Calculated properties

the RPA on the volume (on PBEsol's orbitals) run on NaSnS2 (R-3m) finished: V_RPA = 21.70 Å³ per atom